DFT results

Crystal	Symmetry	Case	Method	Remark	Result	lab value
Ga₃As₂Bi	I-4m2	-	LDA	-	bulk modulus B 60 GPa	-
magnesium metasilicate	R3c	-2.4% uniaxial strain along [1-100], other dimensions held	PBE+D3(BJ)	-	calculated energy gap 5.50 eV	unstrained MgSiO3 (enstatite, Pbca): band gap 8.8 eV (300 K, normal-incidence specular reflectance)
PbSi₃C₄	Cm	-	PBEsol	-	calculated energy gap 1.46 eV	-
ZrZn₃	P6₃/mmc	-	PBEsol	-	DOS within ~0.2 eV of E_F 0.413 states/eV per atom	-
ordered Sc₀.₅In₀.₅N	R-3m	at 4 GPa	PBE	-	calculated minimum direct band gap 2.760 eV	-
SnWSe₄	P3m1	at 4 GPa	rev-vdW-DF2	-	a-axis lattice constant 3.566 Å; unit-cell parameter c 11.78 Å; density 7.913 g/cm³; average distance from each atom to its closest neighbor 2.618 Å; average distance from the W site to its 6 nearest neighbors 2.580 Å	-
ordered ZnS₀.₅Se₀.₅	P3m1	-1% biaxial strain in the (0001) plane	MACE-MPA-0 (machine-learned potential)	-	volume per atom 21.6 Å^3/atom	-
Pt₄AgCuIn₂	P4/mmm	-	revTPSS	-	DOS within ~0.2 eV of E_F 0.238 states/eV per atom	-
ordered Sn₀.₅Ge₀.₅Sb₂Te₄	-	two-dimensional crystal, +1% biaxial strain in its plane	LDA	-	calculated minimum direct band gap 0.727 eV	-
W₃Ni₂	I4/mmm	-	EAM (force field)	doubtful: it relaxed to a cell whose proportions differ from the given one's by over 8%	volume per atom 14.3 Å^3/atom	-
TiW2NbSi4	Pmm2	-	r²SCAN	-	longest W–neighbour distance in the first coordination sphere 3.120 Å	-
ordered InTe₀.₅Se₀.₅	R3m	-	optB88-vdW	-	volume per atom 33.6 Å^3/atom	-
Ge₃Sb₄	P6₃/m	-	PBE	-	volume per atom 34.6 Å^3/atom	-
CuPt-ordered GaP₀.₅As₀.₅	R3m	-	PBEsol	without LO-TO splitting	highest phonon wavenumber at q = 0 (without LO–TO splitting) 352 1/cm	-
AgSb2Au	Cmmm	-	LDA	-	formation energy per atom 0.23 eV per atom	-
Sn3S2Se4	Cm	-	PBE+D3(BJ)	-	density 5.529 g/cm³; average distance from each atom to its closest neighbor 2.655 Å; a-axis lattice constant 19.64 Å; lattice constant b 3.787 Å; unit-cell parameter c 5.945 Å; β (conventional cell) 90.01 deg	-